First-principles data

An O atom (bonded to 4 In; 2.94 Å from the defect) at an O vacancy (charge 0; the missing O was bonded to 3 In; nearest metals In at 1.8 Å, In at 2.0 Å, In at 2.5 Å, Zn at 3.4 Å and Ga at 3.5 Å) in In-Ga-Zn oxide (amorphous, 2:3:1 metal atomic ratio) was studied in LAK on r²SCAN geometries (remark: such values missed their lab check; a learned potential made the glass), where its ¹⁷O NMR quadrupolar coupling parameter C_Q equals 3.76 MHz.

An O atom (bonded to 1 Ga and 3 Zn; 2.96 Å from the defect) at an O vacancy holding one H (charge +1; as H on metal; the missing O was bonded to 1 Ga and 2 Zn; nearest metals Ga at 1.7 Å, Zn at 2.0 Å, Zn at 2.1 Å, Ga at 3.0 Å and Zn at 3.4 Å) in amorphous oxide of Ga and Zn in the atomic ratio 1:2 was studied in HSE06 on r²SCAN geometries (remark: such values missed their lab check; a learned potential made the glass), where its ¹⁷O NMR quadrupolar coupling parameter C_Q equals -1.57 MHz.